We ran r²SCAN on monoclinic TiVSi$_4$ (001) (space group C2/m) (film 7.1 angstroms in thickness) and found that its surface energy γ is 1.44 J/m2.
We ran r²SCAN on the (101) surface of Nb4VGa3 (space group I4/mcm) (8.9 Å film) and found that its surface energy γ is 2.32 J/m2.
When hexagonal Cu$_2$Si (10$\bar{1}$0) (space group P$\bar{6}$2m) (film 15.9 angstroms in thickness) is calculated with DFT-LDA (remark: doubtful: it includes the strain energy of another functional's geometry), the surface energy γ is 1.41 J/m2.
We ran r²SCAN on the (001) surface of ScFe4As2 (space group P42/mnm) (9.3 Å film) (remark: doubtful: it includes the strain energy of another functional's geometry) and found that its surface energy γ is 1.35 J/m2.
We ran GGA-PBEsol on the (110) surface of In4HgSe3 (space group Pmn21) (12.0 Å film) and found that its surface energy γ is 0.36 J/m2.
We ran AM05 on monoclinic ordered Cd$_{0.8}$Hg$_{0.2}$S$_{0.8}$Se$_{0.2}$ (010) (space group Cm) (film 6.2 angstroms in thickness) (remark: doubtful: it includes the strain energy of another functional's geometry) and found that its surface energy γ is 0.39 J/m2.
When orthorhombic Ag$_2$GeS$_3$ (100) (space group Imm2) (film 7.6 angstroms in thickness) is calculated with HSE, the surface energy γ is 0.17 J/m2.
We ran SevenNet-0 (machine-learned potential) on a (100)-oriented surface of tetragonal Rb$_2$CrCl$_4$ (rubidium tetrachlorochromate(II)) (space group I4/mmm) (film 7.4 angstroms in thickness) and found that its surface energy γ is 0.20 J/m2.
When the (0001) surface of Pt2Te (space group P63/mmc) (13.0 Å film) is calculated with GGA-PBEsol, the surface energy γ is 2.08 J/m2.
When trigonal In$_2$GaNSb$_2$ (11$\bar{2}$0) (space group P3m1) (film 4.1 angstroms in thickness) is calculated with r²SCAN, the surface energy γ is 0.19 J/m2.
When the (100) surface of CrPd4Au4 (space group I4/mmm) (8.4 Å film) is calculated with r²SCAN (remark: not the ground state), the surface energy γ is 1.59 J/m2.
We ran GGA-PBEsol on the (11-20) surface of Ti2InS (space group R3m) (8.4 Å film) and found that its surface energy γ is 1.44 J/m2.